Simulation summary

Y2MgZn7 [P-4m2] was studied in r2SCAN, where its Im ε_inter at ħω = 3 eV equals 11 and its Im ε_inter at ħω = 5 eV equals 5.9.